## As2Se3 (#12)
PBE+D3(BJ) results
mean electron mass: 0.21 m_e
experimental value: As2Se3 (phase not stated): electron mass = 0.36 m_e

## ZrS2 (#29), +0.75% axial strain in the [100] direction
GFN1-xTB (tight binding) results
volume: 20 Å³/atom

## ZrSnSe4, 2D sheet, biaxial in-plane strain ε = +3%
r2SCAN results
electron affinity: 6.2 eV

## In3ScN4 (P3m1), on the lattice of In3AlN4
LAK results
hole mass (harmonic mean over directions): 0.724 m_e

## rock-salt TaC (Fm-3m)
optB86b-vdW results
density of states at the Fermi level: 0.322 states/eV per atom
mean Fermi velocity: 9.504 10⁵ m/s

## ZrSn3S8, 2D sheet
PBE results
ionization energy: 6.8 eV

## AlPS4 (#23), biaxially strained by +1.6% in the (001) plane
rev-vdW-DF2 results
computed smallest direct gap: 2.415 eV

## chalcopyrite ZnGeAs2, +1.5% [001] uniaxial strain, lateral dimensions fixed
LDA results
energy relative to the unstrained cell: 1.742 meV/atom
uniaxial stress, positive in tension: 1.649 GPa